Formula, Symmetry, System, Functional, Remark, Ionisation potential from a semi-local functional [eV], Electron affinity (semilocal DFT) [eV]
rhombohedral Sr₆CaHf(BO₃)₆, R-3, (3-2-12) surface, r2SCAN meta-GGA, -, 6.58, 1.27
trigonal strontium niobium oxide Sr₅Nb₄O₁₅, P-3c1, "(0001) surface, atoms: as cut, against: water", r²SCAN+rVV10, -, 3.85, 0.44
tetragonal CuGa₃As₂Se₂, P-4m2, (114) surface, r²SCAN+rVV10, -, 4.82, 4.36
Ra3SrTi4O12, I4mm, (310) surface, r²SCAN+rVV10, the crystal distorts in a learned potential, 5.59, 3.34
monoclinic Ge₄(CO₃)Br₆·H₂O, P2₁/m, (001) surface, r²SCAN+rVV10, -, 6.27, 3.31
tetragonal Ba₃Er₂O₅Cl₂, I4/mmm, "(100) surface, atoms: as cut", r2SCAN meta-GGA, 4f levels left out, 4.42, 0.19
rhombohedral calcium zinc oxide Ca₄ZnO₅, R-3m, (10-110) surface, r²SCAN+rVV10, -, 4.61, 0.67
Sr3Al2O6, P21, (001) surface, r²SCAN+rVV10, about 1.4 eV more on a face of like energy, 4.01, 0.54
orthorhombic barium strontium oxide BaSr₂O₃, Immm, (001) surface, r²SCAN+rVV10, -, 3.56, 0.69
InSiSe3, R-3, (0001) surface, r²SCAN+rVV10, -, 6.03, 4.74
CsDyW2O8, Pccm, (100) surface, r²SCAN+rVV10, the crystal distorts in a learned potential; 4f levels left out, 5.34, 0.68
CuCdGaS3, Cm, "(010) surface, atoms: as cut, against: water", r²SCAN+rVV10, -, 4.61, 4.03